We ran r²SCAN on Al8ZnPt5Ni5Hf in I-4, #82 and found that its net magnetization is 0.00 Bohr magnetons per atom.
When B2Se3 in Cc, #9 is calculated with r²SCAN, the shear modulus G is 60 GPa and the modulus of elasticity is 140 GPa.
We ran r²SCAN on RbBaCaTeO5F in P4/nmm and found that its self-trapping energy of the electron polaron is 1.22 eV, its depth of the electron polaron state below the conduction band minimum is 2.91 eV and its electron self-trapping energy at a metal or metalloid site is 1.22 eV.
We ran r²SCAN on the (114) surface of Al5Co2Zr in I4/mmm, #139 and found that its work function is 4.50 eV.